Formula, Case, Method, Remark, Result
vapor-phase CH4 addition to OsO4 producing OsO2(CH3O)(OH), -, r²SCAN-D4//ωB97X-D3(BJ), not checked against measurements, "activation enthalpy at 298 K (from separated reactants, singlet path) 165.3 kJ/mol"
gas-phase reaction Co(EtCp)2 → Co + [CH3][CH2][C]1[CH][CH][CH][CH]1[CH]1[CH][CH][CH][C]1[CH2][CH3], -, optB88-vdW//PBE0-D3(BJ), "the same calculation in ωB97M-V missed its lab check on main-group barriers; the saddle lies below the separated products; a ground state's spin is unsure; a bond opens before this saddle, over an unknown barrier; the products need a change of spin", activation enthalpy at 298 K (one step) 250.8 kJ/mol
gas-phase reaction AlH(CH3)2 + SiH3N(CH3)2 → AlH(N(CH3)2)(CH3) + SiH3CH3, -, ωB97M-V//ωB97X-D3(BJ), not checked against measurements, "activation enthalpy at 298 K (from separated reactants, singlet path) 4.7 kJ/mol"
gas-phase reaction Ir(MeCp)(chd) → IrH(chd) + cyclo[C(CH2)CHCHCHCH], "chd: 1,3-cyclohexadiene", ωB97M(2)//PBE0-D3(BJ), "the same calculation in ωB97M-V missed its lab check on main-group barriers; the saddle lies below the separated products; a bond opens before this saddle, over an unknown barrier", activation enthalpy at 298 K (one step) 215.6 kJ/mol
gas-phase reaction Si(CH3)3(OCH3) + SiH3OH → Si(CH3)3(OSiH3) + CH3OH, "second reactant: a molecular model of a lone silanol, in its smallest model; surface modeled: silica", PBE0-D3(BJ)//ωB97X-D3(BJ), not checked against measurements, "activation enthalpy at 298 K (from separated reactants, singlet path) 96.7 kJ/mol"
gas-phase reaction Pd(iPr-amd)2 + H2O → Pd(OH)(iPr-amd) + HiPr-amd, "iPr-amd: N,N'-diisopropylacetamidinato", ωB97M-V//PBE0-D3(BJ), not checked against measurements; the saddle lies below the separated products; the barrier from the reactants' complex may be much higher, "activation enthalpy at 298 K (one step, from separated reactants) 27.3 kJ/mol; Gibbs energy of activation at 298 K and 1 bar (one step, from separated reactants) 74 kJ/mol; Gibbs energy of activation at 500 K and 1 bar (one step, from separated reactants) 105 kJ/mol; Gibbs energy of activation at 700 K and 1 bar (one step, from separated reactants) 136 kJ/mol"
gas-phase silylation TiCpCl3 + SiH4 → Ti(SiH3)CpCl2 + HCl, -, PW6B95-D3(BJ)//ωB97X-D3(BJ), not checked against measurements, "activation enthalpy at 298 K (from separated reactants, singlet path) 176.7 kJ/mol"
the gas-phase oxidative addition Ru(PhEt) + NH3 → RuH(PhEt)(NH2), PhEt: ethylbenzene, r²SCAN-D4//ωB97X-D3(BJ) (ωB97X-V for some structures), the same calculation in ωB97M-V missed its lab check on activation energies, "activation enthalpy at 298 K (from separated reactants, singlet path) -12.6 kJ/mol"
gas-phase SiH2Cl2 activation by RhCl(CO)2 through oxidative addition to yield Rh(SiH2Cl)Cl2(CO)2, -, r²SCAN-D4//ωB97X-D3(BJ), the same calculation in ωB97M-V missed its lab check on activation energies, "activation enthalpy at 298 K (from separated reactants, singlet path) -33.7 kJ/mol"
gas-phase reaction SiCl(CH3)3 + CH3OH → Si(CH3)3(OCH3) + HCl, -, CCSD(T)//ωB97X-D3(BJ), the same calculation in ωB97M-V missed its lab check on activation energies, "activation enthalpy at 298 K (from separated reactants, singlet path) 94.5 kJ/mol"
gas-phase reaction TeBr2 + NH3 → TeBr(NH2) + HBr, -, ωB97M-V//PBE0-D3(BJ), not checked against measurements; the barrier from the reactants' complex may be much higher, "activation enthalpy at 298 K (one step, from separated reactants) 110.6 kJ/mol; Gibbs energy of activation at 298 K and 1 bar (one step, from separated reactants) 154 kJ/mol; Gibbs energy of activation at 500 K and 1 bar (one step, from separated reactants) 184 kJ/mol; Gibbs energy of activation at 700 K and 1 bar (one step, from separated reactants) 214 kJ/mol"
gas-phase reaction In(OiPr)3 + H2O → In(OH)(OiPr)2 + iPrOH, -, CCSD(T)//PBE0-D3(BJ), not checked against measurements; the saddle lies below the separated products; the reactants first form a complex; the barrier from the reactants' complex may be much higher, "activation enthalpy at 298 K (one step, from separated reactants) -47.6 kJ/mol"
gas-phase reaction Zr(CH3)2Cp2 → Zr(CH2)Cp2 + CH4, -, RPBE//PBE0-D3(BJ), the same calculation in ωB97M-V missed its lab check on main-group barriers, activation enthalpy at 298 K (one step) 141.8 kJ/mol
gas-phase protolysis CoCp2 + CH3OH → Co(CH3O)Cp + CpH, -, ωB97M-V//ωB97X-D3(BJ), this method missed its lab check on activation energies, "activation enthalpy at 298 K (from separated reactants, doublet path) 99.3 kJ/mol"
the gas-phase reaction Si(CH3)3(NHSi(CH3)3) + Si(NH2)4 → Si(CH3)3(NHSi(NH2)3) + Si(CH3)3(NH2), second reactant: a molecular model of an amino group; surface modeled: silicon nitride, PW6B95-D3(BJ)//ωB97X-D3(BJ), not checked against measurements, "activation enthalpy at 298 K (from separated reactants, singlet path) 158.1 kJ/mol"
gas-phase protolysis Pt(CH3)3Cp + HCOOH → Pt(HCOO)(CH3)2Cp + CH4, -, PBE0-D3(BJ)//ωB97X-D3(BJ), the same calculation in ωB97M-V missed its lab check on activation energies, "activation enthalpy at 298 K (from separated reactants, singlet path) 111.6 kJ/mol"
gas-phase reaction BCl3 + H2O2 → BCl2OOH + HCl, -, r²SCAN-D4//ωB97X-D3(BJ), the same calculation in ωB97M-V missed its lab check on activation energies, "activation enthalpy at 298 K (from separated reactants, singlet path) 30.5 kJ/mol"
gas-phase reaction Zr(MeCp)Et3 → Zr(MeCp)HEt2 + C2H4, -, CCSD(T)//ωB97M-V, not checked against measurements; the saddle lies below the separated products, activation enthalpy at 298 K (one step) 94.6 kJ/mol
gas-phase reaction Ag(NEt2) → Ag(NHEt) + C2H4, -, PBE0-D3(BJ), not checked against measurements, activation enthalpy at 298 K (one step) 198.2 kJ/mol; activation entropy at 298 K and 1 bar (one step) 3 J/(mol K)
gas-phase reaction SiH3N(CH3)2 → HN(CH3)2 + SiH2, -, CCSD(T)//PBE0-D3(BJ), the same calculation in ωB97M-V missed its lab check on main-group barriers, activation enthalpy at 298 K (one step) 276.2 kJ/mol
gas-phase reaction Cu(iPr-amd)2 + H2O → Cu(OH)(iPr-amd) + HiPr-amd, "iPr-amd: N,N'-diisopropylacetamidinato", ωB97M(2)//ωB97M-V, not checked against measurements; the saddle lies below the separated products; the reactants first form a complex; the barrier from the reactants' complex may be much higher, "activation enthalpy at 298 K (one step, from separated reactants) -32.3 kJ/mol"
gas-phase reaction Al(N(CH3)2)2(iPr-amd) → Al(CH3CH(CH2)NC(CH3)NCH(CH3)CH3)(N(CH3)2) + HN(CH3)2, "iPr-amd: N,N'-diisopropylacetamidinate", PBE0-D3(BJ), the same calculation in ωB97M-V missed its lab check on main-group barriers; the saddle lies below the separated products, activation enthalpy at 298 K (one step) 203.5 kJ/mol; activation entropy at 298 K and 1 bar (one step) -18 J/(mol K)
the gas-phase reaction InMe2(NHiPr) → InHMe2 + HN=CMe2, -, r²SCAN-D4//PBE0-D3(BJ), not checked against measurements, activation enthalpy at 298 K (one step) 101.8 kJ/mol
gas-phase reaction Co(acac)3 + HF → CoF(acac)2 + Hacac, acac: acetylacetonato, ωB97M(2)//PBE0-D3(BJ), not checked against measurements; the saddle lies below the separated products; the products need a change of spin; the barrier from the reactants' complex may be much higher, "activation enthalpy at 298 K (one step, from separated reactants) 117.6 kJ/mol"